Simulation summary

amorphous oxide with a metal composition of In:Ga:Zn = 2:1:3, O atom (neighbours Zn at 1.88 Å (which has 3 O), In at 2.07 Å (5 O), In at 2.15 Å (5 O), Zn at 2.22 Å (5 O)), defect-free quenched configuration #3 by r²SCAN ΔSCF (remark: not checked against measurements; a learned potential made the glass) => ΔBE(O 1s) relative to the O mean in the defect-free film 0.20 eV
amorphous oxide with a metal composition of In:Ga:Zn = 2:1:2, O atom (neighbours In at 2.03 Å (which has 4 O), Zn at 2.05 Å (3 O), In at 2.13 Å (5 O), In at 2.29 Å (6 O); 2.96 Å from the defect) at an O vacancy with one H 2.2 Å away (charge -1; as H on metal; the missing O was bonded to 1 In and 3 Zn; the metals nearest to the vacant site are Zn at 1.5 Å, In at 1.9 Å, Zn at 2.4 Å, Zn at 2.5 Å and Zn at 3.7 Å) by HSE06 ΔSCF on r²SCAN geometries (remark: not checked against measurements; a learned potential made the glass; metals trap two of the electrons, and in HSE06 such forms are almost never as stable as charge +1; without the cell's charged background, about 0.2 eV higher per unit of positive charge) => ΔBE(O 1s) relative to the O mean in the defect-free film 0.25 eV
SiO$_{2}$/Si$_{0.75}$Ge$_{0.25}$(001) system with the in-plane lattice parameter fixed to that of Si, O atom (bonded to 2 Si at 1.62 to 1.68 Å with an angle of 124°; 2.6 Å from the defect's centre; 1.5 Å into the amorphous SiO2 from the interface) at an O vacancy (charge 0; 1.8 Å into the amorphous SiO2 from the interface) in a stack by HSE06 ΔSCF (remark: atoms' shifts narrowly missed their lab check; one small model of the interface; the alloy is an ordered stand-in) => O 1s binding energy shift with respect to the same atom without the defect -0.32 eV
amorphous Al$_{2}$O$_{3}$ capped with amorphous HfO$_{2}$, O atom (bonded to 2 Al at 1.74 to 1.76 Å with an angle of 112°; 3.4 Å from the defect's centre; 4.8 Å into the amorphous Al2O3 from the other interface) at an O vacancy (charge 0; 5.1 Å into the amorphous Al2O3 from the interface) in a stack by HSE06 ΔSCF (remark: atoms' shifts narrowly missed their lab check; one small model of the interface) => O 1s binding energy shift with respect to the same atom without the defect -0.05 eV
hydroxylated bixbyite In2O3(111), with 3.4 bridging OH per nm², O atom (in C4H13N2OSn; bonded to H and Sn) of the adsorbed product of the step O-Sn(NMe2)3* + H2O → O-Sn(NMe2)2(OH)* + HNMe2 (earlier: Sn(NMe2)4 binds at O-H and loses NMe2 as HNMe2), coverage 0.56 per nm² by PBEsol ΔSCF on r²SCAN+rVV10 geometries (remark: not checked against measurements; the product may have lower forms) => O 1s core-level shift with respect to O bound to 2 H atoms in gaseous H$_{2}$O -4.70 eV
amorphous oxide with a metal composition of In:Ga:Zn = 3:1:1, O atom (of those within 4 Å) whose 1s level changes most at interstitial H (charge -1) by r²SCAN ΔSCF (remark: not checked against measurements; a learned potential made the glass; without the cell's charged background, about 0.2 eV higher per unit of positive charge; some sites aren't minima in HSE06; some sites include a lasting rearrangement of the glass; most sites probably have a lower form) => ΔE$_{B}$(O 1s) relative to the O average in the defect-free film (mean of 32 sites) -0.44 eV, XPS binding-energy shift of O 1s from the oxygen average in the defect-free film (lowest value among 32 sites) -1.15 eV, ΔBE(O 1s) relative to the O mean in the defect-free film (max of 32 sites) 0.71 eV, O 1s core-level binding energy shift relative to the O average in the defect-free film, averaged over the 3 sites bonded to 2 In and 1 Ga -0.34 eV, O 1s core-level binding energy shift relative to the O average in the defect-free film, averaged over the 4 sites bonded to 2 In and 1 Zn -0.82 eV, O 1s core-level binding energy shift relative to the O average in the defect-free film, averaged over the 3 sites bonded to 3 In and 1 Zn -0.59 eV
α-cristobalite SiO$_{2}$(101), 4.9 Si-H nm⁻², O atom (in C2H5O2; bonded to H and C; donating an H bond to O) of reacted acetic acid (turned into C2H5O2 (with H from the slab, on Si)), adsorbed at an areal density of 0.61/nm² by HSE06 ΔSCF on r²SCAN+rVV10 geometries (remark: not checked against measurements; other products may be lower) => binding-energy shift ΔE$_{b}$ of the O 1s photoemission peak, taking O attached to both H and C in gas-phase AcOH as zero -1.79 eV
Ga$_{2}$O$_{3}$ (amorphous), O atom (neighbours Ga at 1.77 Å (which has 4 O), Ga at 1.83 Å (4 O), Ga at 2.19 Å (6 O); 3.29 Å from the defect) at an O vacancy holding one H (charge +1; as H on metal; the missing O was bonded to 3 Ga; nearest metals Ga at 1.7 Å, Ga at 1.9 Å, Ga at 2.8 Å, Ga at 2.9 Å and Ga at 3.2 Å) by r²SCAN ΔSCF (remark: not checked against measurements; a learned potential made the glass; without the cell's charged background, about 0.2 eV higher per unit of positive charge) => ΔBE(O 1s) relative to the O mean in the defect-free film 0.20 eV